Simulation summary

r²SCAN with independent particles and HSE06's gap predicts that wolframite-type scandium orthotantalate (gap: HSE06, wavelength: 265, thickness: 500) has a spread in the absorption edge across light polarizations of 0.11 eV, a linear absorption coefficient at a wavelength of 265 nm of 0.00 per μm, a maximum theoretical power conversion efficiency (PCE) of a solar absorber layer 500 nm thick of 0.0 %, an IPA optical dielectric constant of 4.34 and a V-number of 36.5.
r²SCAN+rVV10 with independent particles and HSE06's gap predicts that NaAg4F5 (I4/m, #87) (gap: HSE06, wavelength: 589, thickness: 500) has a spread in the absorption edge across light polarizations of 0.54 eV, a linear absorption coefficient at a wavelength of 589 nm of 2.73 per μm, a maximum theoretical power conversion efficiency (PCE) of a solar absorber layer 500 nm thick of 22.1 % and an IPA optical dielectric constant of 3.92.
r²SCAN+U with independent particles and r²SCAN+U's gap gives V2O3 (C2/c) (gap: own, wavelength: 589, thickness: 500) a spread in the absorption edge across light polarizations of 0.27 eV, a linear absorption coefficient at a wavelength of 589 nm of 13.30 per μm, a maximum theoretical power conversion efficiency (PCE) of a solar absorber layer 500 nm thick of 23.1 % and an IPA optical dielectric constant of 7.65.
r²SCAN with independent particles and HSE06's gap gives Ba2HBr2F (P4/nmm) (gap: HSE06, wavelength: 589, thickness: 500) a spread in the absorption edge across light polarizations of 0.64 eV, a linear absorption coefficient at a wavelength of 589 nm of 0.00 per μm, a maximum theoretical power conversion efficiency (PCE) of a solar absorber layer 500 nm thick of 0.0 %, an IPA optical dielectric constant of 3.34 and a V-number of 33.7.